First-principles data

1. pristine Co(0001), surface Co atom (bonded to 9 Co, and to O of the adsorbate; 0.1 Å above the adsorbate-free surface's top heavy atom; one of 2 alike) beside the adsorbed product of the step OH* → O* + H* (earlier: OH is adsorbed alone), 1.19 nm⁻² coverage: r2SCAN+rVV10 (remark: the product may have lower forms) Co-Co bond length (min) 2.42 angstrom, maximum bond distance r_max(Co–Co) 2.56 angstrom, Co–O bond length to the adsorbate 1.85 angstrom